First-principles data

Task: estimate the r2SCAN result for sulfoapatite Ba10(PO4)6S.
Answer: bulk-to-shear modulus ratio 2.19, vl 4.75 km s⁻¹, speed of sound (transverse waves) 2.53 km s⁻¹, average sound velocity 2.83 km s⁻¹, θ_Debye 327 K and κ_min 0.82 W m-1 K-1

Q: What does r2SCAN+rVV10 give for CeTe2 (space group Immm)?
A: The volume is 32.3 Å^3/atom.

Q: What does r2SCAN give for Na4Ga3Ge3O12(BH4) (space group P-43n)?
A: The EFG asymmetry parameter η at the O site is 0.56, the O quadrupolar coupling magnitude is 6.17 MHz and the frequency of the uppermost O NQR line is 1.75 MHz.

Q: What does r2SCAN give for NiRhPdGa (space group F-43m)?
A: The L* is 81, the a* coordinate in CIELAB color space is -3, the CIELAB yellow-blue coordinate b* is 4 and the CIE 1976 a,b chroma is 5.

Q: What does r2SCAN+rVV10 give for SrPd4Sb12 (space group Im-3)?
A: The calculated SOC-corrected band gap is 0.00 eV.

Q: What does r2SCAN shifted to the HSE06 gap give for ScNbIr2Sb2 (space group Pmn21)?
A: The n∞ is 3.82, the high-frequency dielectric constant is 14.6, the index of refraction at 589 nm is 4.74, the Δn(λ → ∞) is 0.016, the optical anisotropy Δn (589 nm) is 0.012 and the direct absorption edge (α = 1 μm⁻¹) is 2.05 eV.

Q: What does r2SCAN give for AgAuZn (space group Cm)?
A: The volume is 16.2 Å^3/atom.

Q: What does r2SCAN give for Sr3Rh3Ga8 (space group Immm)?
A: The reflectivity at 450 nm is 48 %, the reflectivity at 550 nm is 54 %, the reflectivity at 633 nm is 54 % and the reflectivity at 650 nm is 55 %.

Q: What does r2SCAN+rVV10 give for C8H8N2S (space group P-1)?
A: The mean net atomic charge of C from Bader analysis is 0.20 e, the mean net atomic charge of H from Bader analysis is 0.08 e, the mean net atomic charge of N from Bader analysis is -1.28 e and the mean net atomic charge of S from Bader analysis is 0.33 e.

Task: estimate the r2SCAN result for ordered Fe3Ga0.2Al0.8 (space group P4/mmm) (remark: metallic, and in good metals electrons carry most of the heat).
Answer: bulk-to-shear modulus ratio 3.62, vl 5.79 km s⁻¹, speed of sound (transverse waves) 2.60 km s⁻¹, average sound velocity 2.93 km s⁻¹, θ_Debye 381 K and κ_min 1.2 W m-1 K-1

Task: estimate the r2SCAN+rVV10 result for ordered Sr0.5Ca0.5Te (space group P63/mmc).
Answer: avg. Bader vol. (Sr) 21.4 Å³, avg. Bader vol. (Ca) 14.9 Å³ and avg. Bader vol. (Te) 51.0 Å³

Task: estimate the r2SCAN result for Ba2B5O9(OH) (space group P21/c).
Answer: VB1–VB2 splitting 0.00 eV

Task: estimate the r2SCAN result for Lu2GeO5 (space group C2/c).
Answer: bulk modulus K 88 GPa

Q: What does r2SCAN give for CaLa2Co4Ga2 (space group C2/m)?
A: The calcium electric field gradient (Vzz) is -4.87 ×10²¹ V/m², the EFG asymmetry parameter η at the Ca site is 0.09, the Ca quadrupolar coupling magnitude is 4.80 MHz, the frequency of the uppermost Ca NQR line is 1.03 MHz, the lanthanum electric field gradient (Vzz) is 14.1 ×10²¹ V/m² and the EFG asymmetry parameter η at the La site is 0.81.

Q: What does r2SCAN give for Mg2Pd3Ag (space group P4/mmm)?
A: The resistivity–mean free path product along the worst axis is 14.4 ×10⁻¹⁶ Ω m².

Q: What does r2SCAN+rVV10 give for Tl3Pb2SbS6 (space group C2/m)?
A: The volume is 26.2 Å^3/atom.